DFT results

We ran N12 on a neutral Sc-on-Ni antisite defect in ScNiAlO4 in Imma (28-atom supercell, elemental reference states) (remark: not the ground state; doubtful: it includes the strain energy of another functional's geometry) and found that its defect formation energy is -5.8 eV.
When Y2Fe2CSn2 in C2/m is calculated with DFT (PBEsol), the energy of formation is -0.5 eV/atom.
We ran DFT (r2SCAN) on the BaAg(010) surface in Pnma (4.9-Å-thick slab) (remark: doubtful) and found that its density of states within about 0.2 eV of the Fermi level is 0.469 states/eV per atom.
When NaLiTe in Pnma is calculated with GW (G₀W₀@PBEsol), the calculated band gap is 3.5 eV.